Simulation summary

Compound  Space group  System  Functional  Result
VMnB4  Pmmm  neutral Mn vacancy, 24-atom cell  GGA-PBE  density of states within about 0.4 eV of the Fermi level 0.408 states/eV per atom; spin polarisation near the Fermi level 6.53 %; net spin moment of the cell 4.161 μB; largest spin moment on one atom 2.022 μB
Al<sub>3</sub>GaNAs<sub>3</sub>  Cm  -  GGA-PBE  mean electron effective mass 0.12 electron masses